According to HSE06 on r2SCAN geometries, an In atom (bonded to 5 O; 3.97 Å from the defect) at an O vacancy holding one H (charge -1; as H on metal; the missing O was bonded to 2 In and 2 Zn; nearest metals Zn at 2.1 Å, In at 2.2 Å, In at 2.3 Å, Zn at 2.3 Å and Ga at 3.4 Å) in a-InGaZnO4 (low density, 5.24 g/cc) (remark: such values missed their lab check, which had only other elements; a learned potential made the glass; it may ionize in a larger cell; metals trap two of the electrons, and in HSE06 such forms are almost never as stable as charge +1) has a C_Q(¹¹⁵In) of -278 MHz. At the PBE0-D3(BJ)//ωB97X-D3(BJ) level, the gas-phase dissociative ionization e⁻ + BCl3(thf) → BCl3⁺ + THF + 2 e⁻ (thf: tetrahydrofuran) (remark: not checked against measurements) shows a reaction threshold energy from thermochemistry at 0 K of 11.94 eV.